Simulation summary

Within r²SCAN, a neutral Cu-on-Nb antisite defect in NbPdCu4 (F-43m) (relative to the pure elements, supercell of 24 atoms) is found to have a defect formation energy of 0.8 eV.

A neutral vacant Hf site (14-fold site) in Hf3Mo2Pd (Cmmm) (relative to the pure elements, supercell of 24 atoms) was studied in HSE06 (remark: doubtful: it includes the strain energy of another functional's geometry), where its defect formation energy equals 4.2 eV.